Formula	Symmetry	Case	Functional	Remark	Result
VZrCN	R-3m, no. 166	-	PBEsol+DMFT	-	largest persistent d-electron local moment in the paramagnet 0.295 Bohr magnetons; largest instantaneous d-shell moment m_inst 1.785 Bohr magnetons
Cs2MnF5	P4/mmm	Mg substituting for Mn, 1 in 4	r2SCAN+rVV10	not the ground state; doubtful	calculated largest gap near EF 1.071 eV
InAlBP3	Pmn21, no. 31	-	DFT-HSE06	-	volume 18.6 Å^3/atom
Na2ZrCl6	R-3	sheet, 1 layer	HSEsol	-	conduction band minimum below the vacuum level 3.99 eV
PdNi4	I4/m	(110) surface, 4.0 Å film	DFT-r2SCAN	-	electronic density of states near the Fermi level (within about 0.2 eV) 0.937 states/eV per atom; spin polarization near EF -68.15 %; largest local magnetic moment (spin contribution) 1.007 Bohr magnetons
BaNb2O6 (barium metaniobate)	C2/m, no. 12	-	DFT-PBEsol	-	θD from elastic constants 379.8 K
EuZn2Sb2	P-3m1, no. 164	In incorporated on the Zn sublattice, -2% biaxial strain in the (0001) plane (indexed on the ordered cell), 1 in 12	DFT-r2SCAN	-	electronic density of states near the Fermi level (within about 0.4 eV) 0.377 states/eV per atom; spin polarization near EF 72.49 %; M_tot per cell 42.51 Bohr magnetons; largest local magnetic moment (spin contribution) 6.910 Bohr magnetons
PdAuBi4	P21/c	(010) surface, 13.6 Å film	PET-OMat-S (machine-learned potential)	-	surface formation energy 0.33 J m⁻²
Sn2ZnO3	Pmmn, no. 59	two-dimensional (2D) nanosheet, 2-layer	HSE06+D3	-	cleavage energy 0.27 J m⁻²
Ca2HfO4	Pbam, no. 55	-	PET-OMat-S (machine-learned potential)	-	volume 13.4 Å^3/atom
PtPd9Bi2	P4/mmm	Zn substituting for Pd (site 2 of 4), 1 in 18	DFT-r2SCAN	-	length of lattice vector c 12.33 Å; average bond length at the dopant site (12 nearest neighbors) 2.873 Å; relative change in mean atomic volume 0.514 %
CdZn7O8	P3m1, no. 156	-	DSH	-	calculated largest gap near EF 2.565 eV; calculated energy gap between occupied and unoccupied states 2.565 eV
(010) SrCaAg surface	C2/m, no. 12	8.7-Å-thick slab	PET-OMat-S (machine-learned potential)	-	surface formation energy 0.44 J m⁻²
SrMnTeO6	P312, no. 149	-	r2SCAN0	-	calculated largest gap near EF 5.136 eV; calculated energy gap between occupied and unoccupied states 5.136 eV; largest local magnetic moment (spin contribution) 2.800 Bohr magnetons
TaNi7	P-6m2	neutral Ni vacancy (site 3 of 3), 24-atom cell	r2SCAN+SOC	-	electronic density of states near the Fermi level (within about 0.4 eV) 1.347 states/eV per atom
Y4IrIn	F-43m	Co substituting for Ir, 1 in 4	DFT-PBEsol	-	electronic density of states near the Fermi level (within about 0.4 eV) 0.852 states/eV per atom
(001) Ti2Ge surface	I4/mmm, no. 139	7.1-Å-thick slab	DFT-HSE06	-	workfunction 3.54 eV
Ti2PtAgAl2	P-6m2	-	DFT-r2SCAN	-	unit-cell parameter a 4.438 Å; length of lattice vector c 5.547 Å; ρ 7.946 g/cm^3; average nearest-neighbor distance 2.610 Å; closest atom–atom distance 2.562 Å
IrCo2Al4	R-3m, no. 166	neutral Co on the Ir site, pure-element reservoirs, 28-atom supercell	DFT-HSE06	doubtful: it includes the strain energy of another functional's geometry	defect formation enthalpy ΔHf 1.69 eV
La2Hf2O5Se2	I4/mmm	(101) surface, 8.0 Å film	MACE-MPA-0 (machine-learned potential)	-	surface formation energy 0.87 J m⁻²
Ca2FePbO6	P21/c, no. 14	Li incorporated on the Ca sublattice, 1-in-8 replacement	DFT-r2SCAN	not the ground state; doubtful	calculated largest gap near EF 0.395 eV
LaYRu2Si2	P4mm, no. 99	-	SevenNet-0 (machine-learned potential)	-	elastic modulus C44 21.36 GPa; Voigt-Reuss-Hill Poisson ratio ν_VRH 0.311
Cd4ZnSeTe4	I-4m2, no. 119	-	PET-MAD-S 1.6+D3(BJ) (machine-learned potential)	-	wavenumber of the lowest-lying optical phonon at the Brillouin zone centre (negative if imaginary) 29.22 cm^-1
Mg2LaPd2	I4/mmm	(100) surface, 8.2 Å film	DFT-PBEsol	-	surface formation energy 1.07 J m⁻²
(001) V11Ir surface	Immm, no. 71	18.7-Å-thick slab	DFT-r2SCAN	-	electronic density of states near the Fermi level (within about 0.2 eV) 1.158 states/eV per atom
Sc4CPb2	I4/mmm, no. 139	-	HISS+SOC	-	calculated bandgap 0.00 eV
Sn2TiO4	P42/mbc, no. 135	Ga incorporated on the Sn sublattice, 1-in-8 replacement	WC	-	M_tot per cell 1 Bohr magnetons; largest local magnetic moment (spin contribution) 0.469 Bohr magnetons
(100) SrBe2PAs surface	I4mm, no. 107	5.6-Å-thick slab	DFT-HSE06	doubtful: the cells may differ in a second way, such as a distortion that only some of them made, so their differences needn't come from the stated change	conduction band minimum below the vacuum level 3.80 eV
Y3ScO6	R-3	Bi substituting for Y, 1 in 12	HISS	-	calculated largest gap near EF 5.568 eV; calculated energy gap between occupied and unoccupied states 5.568 eV
CaNiGe	P4/nmm, no. 129	In incorporated on the Ge sublattice, 1-in-8 replacement	optB88-vdW	-	electronic density of states near the Fermi level (within about 0.4 eV) 0.692 states/eV per atom
Ba2SrCaO4	P4/mmm, no. 123	-	SevenNet-0 (machine-learned potential)	-	enthalpy of formation -2.59 eV atom⁻¹
ZrTiTa2Sn2Te12	P1, no. 1	-	rVV10	-	average distance between Ti and its 6 nearest neighbours 2.826 Å